DFT results

amorphous SiO2 (OH density 4.1 nm⁻²) bearing the surface product of Mo(CO)6 → Mo(CO)5* + CO, H2 adsorbed, 1.45 nm² supercell by r²SCAN+rVV10 (remark: one patch of a glass that a learned potential made; the slab has a lower form) -> shortest distance from the molecule's H to the surface's Si 3.43 Å, net Bader charge of the adsorbed molecule 0.00 e